{"formula": "cubic Sn₁₂Cu₄Sr", "sg": "Im3̄, cubic", "xc": "r2SCAN meta-GGA", "L*": 89, "a* (CIELAB colour)": 0.00, "color parameter b*": 3, "C*ab": 3}
{"formula": "monoclinic Ag₂IrLa₈", "sg": "C2/m, monoclinic", "xc": "r2SCAN meta-GGA", "L*": 84, "a* (CIELAB colour)": -1, "color parameter b*": 6, "C*ab": 6}
{"formula": "tetragonal PaK₂TeO₆", "sg": "P4mm, tetragonal", "xc": "r2SCAN meta-GGA", "L*": 46, "a* (CIELAB colour)": -3, "color parameter b*": -4, "C*ab": 5}
{"formula": "tetragonal Cu₂ScYAs₄", "sg": "P4mm, tetragonal", "xc": "r2SCAN meta-GGA", "L*": 74, "a* (CIELAB colour)": 2, "color parameter b*": 2, "C*ab": 3}
{"formula": "orthorhombic Au₂Ca₃Sr", "sg": "Pmc2₁, orthorhombic", "xc": "r2SCAN meta-GGA", "L*": 87, "a* (CIELAB colour)": -1, "color parameter b*": 3, "C*ab": 4}
{"formula": "orthorhombic GaAu₅Sc₆", "sg": "Cmmm, orthorhombic", "xc": "r2SCAN meta-GGA", "L*": 68, "a* (CIELAB colour)": 7, "color parameter b*": 3, "C*ab": 7}
{"formula": "cubic Mn₃MoN", "sg": "Pm3̄m, cubic", "xc": "r2SCAN meta-GGA", "L*": 80, "a* (CIELAB colour)": -1, "color parameter b*": 3, "C*ab": 3}
{"formula": "rhombohedral Ni₇Ca₃C₂", "sg": "R3̄m, rhombohedral", "xc": "r2SCAN meta-GGA", "L*": 75, "a* (CIELAB colour)": 1, "color parameter b*": 6, "C*ab": 6}
{"formula": "NbV2Sn", "sg": "P4/mmm", "xc": "r2SCAN meta-GGA", "L*": 80, "a* (CIELAB colour)": 1, "color parameter b*": 3, "C*ab": 3}
{"formula": "LaPdPtIn", "sg": "R3m", "xc": "r2SCAN meta-GGA", "L*": 73, "a* (CIELAB colour)": 0.00, "color parameter b*": 4, "C*ab": 4}
{"formula": "tetragonal AlGa₂ZnLa", "sg": "I4̄m2, tetragonal", "xc": "r2SCAN meta-GGA", "L*": 80, "a* (CIELAB colour)": -1, "color parameter b*": 0.00, "C*ab": 1}
{"formula": "spinel CuRh2S4", "sg": "Fd-3m", "xc": "r2SCAN meta-GGA", "L*": 71, "a* (CIELAB colour)": 1, "color parameter b*": -7, "C*ab": 7}
{"formula": "rhombohedral AuPt₃B", "sg": "R3̄m, rhombohedral", "xc": "r2SCAN meta-GGA", "L*": 79, "a* (CIELAB colour)": 2, "color parameter b*": 8, "C*ab": 9}
{"formula": "monoclinic Rh₂Sr₂As", "sg": "C2/c, monoclinic", "xc": "r2SCAN meta-GGA", "L*": 76, "a* (CIELAB colour)": 2, "color parameter b*": 8, "C*ab": 8}
{"formula": "cubic Au₄PdLa", "sg": "F4̄3m, cubic", "xc": "r2SCAN meta-GGA", "L*": 78, "a* (CIELAB colour)": 2, "color parameter b*": 1, "C*ab": 2}
{"formula": "orthorhombic GaAuLa", "sg": "Pnma, orthorhombic", "xc": "r2SCAN meta-GGA", "L*": 78, "a* (CIELAB colour)": -4, "color parameter b*": 4, "C*ab": 6}
{"formula": "Ca4YIn5", "sg": "P4/mmm", "xc": "r2SCAN meta-GGA", "L*": 82, "a* (CIELAB colour)": -1, "color parameter b*": 2, "C*ab": 2}
{"formula": "o-RuMoP", "xc": "r2SCAN meta-GGA", "L*": 81, "a* (CIELAB colour)": -1, "color parameter b*": 2, "C*ab": 2}
{"formula": "cubic AlMgYCa", "sg": "F4̄3m, cubic", "xc": "r2SCAN meta-GGA", "L*": 78, "a* (CIELAB colour)": 3, "color parameter b*": 0.00, "C*ab": 3}
{"formula": "orthorhombic In₃RhLa₂", "sg": "Pmm2, orthorhombic", "xc": "r2SCAN meta-GGA", "L*": 76, "a* (CIELAB colour)": 0.00, "color parameter b*": 4, "C*ab": 4}
{"formula": "trigonal Bi₂PdNi", "sg": "P3̄m1, trigonal", "xc": "r2SCAN meta-GGA", "L*": 83, "a* (CIELAB colour)": 0.00, "color parameter b*": 2, "C*ab": 2}
{"formula": "monoclinic Al₂Ga₈Ag₃", "sg": "C2/m, monoclinic", "xc": "r2SCAN meta-GGA", "L*": 91, "a* (CIELAB colour)": 0.00, "color parameter b*": 0.00, "C*ab": 0.00}
{"formula": "cubic CuPdHfSc", "sg": "F4̄3m, cubic", "xc": "r2SCAN meta-GGA", "L*": 69, "a* (CIELAB colour)": 11, "color parameter b*": 17, "C*ab": 20}
{"formula": "orthorhombic GaZn₅", "sg": "Amm2, orthorhombic", "xc": "r2SCAN meta-GGA", "L*": 92, "a* (CIELAB colour)": -2, "color parameter b*": -3, "C*ab": 3}
{"formula": "hexagonal Sn₂Al₃AuSc₃", "sg": "P6̄2m, hexagonal", "xc": "r2SCAN meta-GGA", "L*": 76, "a* (CIELAB colour)": 3, "color parameter b*": 2, "C*ab": 3}
{"formula": "hexagonal Zr₅Ge₄", "sg": "P6₃/mcm, hexagonal", "xc": "r2SCAN meta-GGA", "L*": 76, "a* (CIELAB colour)": 0.00, "color parameter b*": 6, "C*ab": 6}
{"formula": "rhombohedral Al₄CuPd₂Y", "sg": "R3̄m, rhombohedral", "xc": "r2SCAN meta-GGA", "L*": 76, "a* (CIELAB colour)": 0.00, "color parameter b*": 6, "C*ab": 6}
{"formula": "tetragonal Al₂Zn₉Ba", "sg": "I4₁/amd, tetragonal", "xc": "r2SCAN meta-GGA", "L*": 89, "a* (CIELAB colour)": 0.00, "color parameter b*": 0.00, "C*ab": 0.00}
{"formula": "rhombohedral Mg₆YLa", "sg": "R3̄m, rhombohedral", "xc": "r2SCAN meta-GGA", "L*": 83, "a* (CIELAB colour)": -5, "color parameter b*": -3, "C*ab": 5}
{"formula": "In2Ga17", "sg": "R-3m", "xc": "r2SCAN meta-GGA", "L*": 95, "a* (CIELAB colour)": 0.00, "color parameter b*": 0.00, "C*ab": 0.00}
{"formula": "orthorhombic SnCuBaSb", "sg": "Cmcm, orthorhombic", "xc": "r2SCAN+rVV10", "L*": 76, "a* (CIELAB colour)": 2, "color parameter b*": 0.00, "C*ab": 2}
{"formula": "La2Ru3PtGe4", "sg": "P-4m2", "xc": "r2SCAN meta-GGA", "L*": 74, "a* (CIELAB colour)": -4, "color parameter b*": 7, "C*ab": 8}